Compound & Symmetry & System & Functional & Remark & Result \\
\hline
hydrogen-occupied oxygen vacancy (one H) in a-In-Ga-Zn-O, metal atomic ratio In:Ga:Zn = 2:1:1 & - & avg. over sites & HISS + transition-state theory with r2SCAN prefactors & a learned potential made the glass; not checked against measurements & log10(k/s⁻¹) of the lowest-barrier metal-to-metal H hop at 100 °C, q = +1 -11.6; log10(k/s⁻¹) of the lowest-barrier metal-to-metal H hop at 250 °C, q = +1 -4.5; log10(k/s⁻¹) of the lowest-barrier metal-to-metal H hop at 400 °C, q = +1 -0.6 \\
the gas-phase dissociative electron attachment e⁻ + SnHF2 → SnHF⁻ + F & - & - & B2GP-PLYP-D3(BJ)//ωB97X-D3(BJ) & not checked against measurements & thermochemical onset at 0 K 2.33 eV \\
aqueous [Fe(NH$_{3}$)(OH)(H$_{2}$O)$_{3}$]⁺ ion & - & trigonal bipyramidal, quintet & ωB97M-V/SMD//B3LYP-D4 with no outer waters & - & WBI of the Fe–N bond to ammonia 0.23; WBI(Fe–OH) 0.41; minimum Fe–water Wiberg bond order 0.13; max Wiberg BO for Fe–aqua bonds 0.16 \\
polar orthorhombic (Pca21) Hf0.5Zr0.5O2 with Ce on 6.25% of the cation sites & - & clamped to the polar phase's (111) plane at +2% biaxial strain, in its own lowest orientation, one quasi-random Hf15Zr15Ce2O64 cell & r2SCAN+rVV10 & - & Bader charge of Ce (average) 2.42 e; Bader charge of Hf (average) 2.73 e; Bader charge of Zr (average) 2.69 e; Bader charge of O (average) -1.35 e \\
gaseous LaI(OH) & - & name: hydroxoiodolanthanum & ωB97M-V//ωB97X-D3(BJ) & not checked against measurements & adiabatic ionization energy (AIE) 5.40 eV \\
solid Al(NMe3)2Cl3 & - & molecular solid crystallizing in Pnma with 4 formula units in the primitive cell & rev-vdW-DF2 & - & D$_{calc}$ 1.393 g cm⁻³; lattice constant along the shortest cell axis 9.420 angstrom; intermediate unit cell dimension 9.914 angstrom; longest lattice parameter 12.845 angstrom \\
aqueous Si(OH)$_{3}$-GeH$_{3}$ + HF reaction (Si–Ge cleavage, SiGe cluster model) & - & 3 extra explicit H2O, [etchant] = 1 M, associative pathway & ωB97M-V/C-PCM//B3LYP-D4 & this method missed its lab check; ωB97M-V's barriers for Ge and SiGe are far above those from measured etch rates & Gibbs free energy barrier at 25 °C (largest rise from the reactants or any preceding minimum) 63.1 kJ mol⁻¹; log10 of the pseudo-first-order Eyring rate constant per bond in s⁻¹ at 25 °C and 1 mol/L etchant 1.7 \\
NH$_{3}$ on m-HfO$_{2}$(-111) bearing 2.3 singly coordinated OH, 2.3 bridging OH and 2.3 molecular H$_{2}$O per nm² & - & intact molecule, surface coverage 0.76 nm^-2 & HSE06-D3//r2SCAN+rVV10 & not checked against measurements & ΔE$_{ads}$ (negative means binding) -1.15 eV \\
amorphous SiO2 of ordinary density, built by bond switching & - & one CO molecule, at one cell's bottleneck, in a ring of 7 Si and 7 O atoms, centred 2.18 Å from the nearest atom of the undisturbed glass, closest contact C to O 2.46 Å & r2SCAN+rVV10 & the glass is a bond-switching model & jump length across the barrier 6.9 angstrom; largest net host-atom displacement for the hop across the barrier 0.1 angstrom; single-jump E$_{a}$ from the less stable side (coarser settings) 1.08 eV; saddle-point energy of that single hop relative to its lower-energy endpoint (lower-precision settings) 1.24 eV \\
gas-phase reaction S(OtBu)2 → S(OH)(OtBu) + Me2C=CH2 & - & - & ωB97M(2)//PBE0-D3(BJ) & not checked against measurements & 298 K reaction enthalpy 80.9 kJ mol⁻¹ \\
one Pt atom on free-standing monolayer h-BN with a four-atom hole (one B and its three neighbours) & - & where it lands & r2SCAN+rVV10 & this method missed its lab check & out-of-plane distance from the centre plane of the sheet 0.00 angstrom \\
NbAs & I41md & free-standing 0.68 nm thick (112) film, 6 atomic layers, unlike faces with the top one Nb-terminated, 300 K, current along [1-10] & r2SCAN meta-GGA & not checked against measurements; magnetic here, unlike the bulk, perhaps spuriously; functionals differ widely on its moments & Sharvin conductance per unit width with E$_{F}$ shifted by -0.2 eV 1.83 G₀/nm; Sharvin conductance per unit width with E$_{F}$ shifted by -0.1 eV 0.961 G₀/nm; Sharvin conductance per unit width with E$_{F}$ shifted by +0.1 eV 0.885 G₀/nm; Sharvin conductance per unit width with E$_{F}$ shifted by +0.2 eV 1.58 G₀/nm \\